Compound & Case & Theory & Remark & Transition level above valence band of amorphous Si3N4 (0/-1) [eV] \\
\hline
Si dangling bond (backed by two N and one O) with Al in place of the Si near the interface of SiO2 on Si3N4 & 0.7 Å into the amorphous Si3N4 from interface 2 & TASK & one site in one model; includes a wider rearrangement of the stack; the same calculation in HSE06 missed its lab check & 3.48 \\